Compound & Symmetry & Case & Method & Remark & Principal ²⁷Al hyperfine value (smallest in size) [MHz] & Principal ²⁷Al hyperfine value (middle in size) [MHz] & Principal ²⁷Al hyperfine value (largest in size) [MHz] \\
\hline
α-Al$_{2}$O$_{3}$ & R-3c & fluorine-vacancy pair ($\mathrm{F_{O}}$–$\mathrm{V_{O}}$), charge 0, spin 1/2, about C1 symmetry, nucleus: Al with 3 O at 1.87 to 2.05 Å, with the most spin & hybrid DFT (HSE06) & the isotropic part lacks core polarization & 59.6 & 64.6 & 162 \\